When the (010) surface of Al3IrS6 [Cc] (slab: large) is calculated with the study of adsorption in HSE06+D4 (starting from r²SCAN+rVV10's structures), the adsorption energy ΔE_H calculated with HSE06+D4 is 0.07 eV. When a (0001)-oriented surface of Ti$_{2}$AuB$_{3}$ [P$\bar{3}$m1] is calculated with the study of adsorption in HSE06+D4 (starting from r²SCAN's structures), the adsorption energy ΔE_H calculated with HSE06+D4 is 0.19 eV, the energy of adsorption of CO from the D4-corrected HSE06 hybrid functional is -0.58 eV and the E$_{ads}$(H) − E$_{ads}$(CO) (HSE06+D4) is 0.77 eV. We ran the study of adsorption in HSE06+D4 (starting from r²SCAN's structures) on the (102) surface of ZnAl2GeAs4 [I-42m] (slab: large) and found that its adsorption energy ΔE_H calculated with HSE06+D4 is -0.05 eV. We ran the study of adsorption in HSE06+D4 (starting from r²SCAN's structures) on a (401)-oriented surface of LiSr$_{2}$Zn$_{2}$GaN$_{4}$ [C2/m] (remark: at this coverage) and found that its adsorption energy ΔE_H calculated with HSE06+D4 is -0.26 eV.